PET-OMat-S (machine-learned potential) gives a (110) slab of ScAg8 intermetallic in I4/mmm, No. 139 (film 12.2 angstroms in thickness) a surface energy γ of 0.75 J/m².
r2SCAN+rVV10 predicts that a 2D form of NbMoS4 (niobium molybdenum sulfide) (with +4% equibiaxial strain applied in the sheet plane) has a work function of 6.26 eV.
LDA predicts that Bi replacing Se in a sheet of ZrSeTe (1 out of 12) (remark: doubtful) has a work function of 5.42 eV.
PBEsol gives RhSn2 intermetallic in I4/mcm, No. 140 a D(E) averaged from about 0.4 eV below to about 0.4 eV above E_F of 0.395 states/eV per atom.